Simulation summary

DFT-PBE gives γ-Si3N4 (Fd-3m) a total energy with respect to the P31c structure of 109.8 meV/atom.

DFT-PBE gives Sn3N4 (I-43d) (remark: doubtful: it includes the strain energy of another functional's geometry) a total energy with respect to the P31c structure of 20.25 meV/atom.

DFT (LDA) predicts that beta-germanium(IV) nitride (P63/m) (initial symmetry P63/m) has a total energy with respect to the P31c structure of 0.81 meV/atom.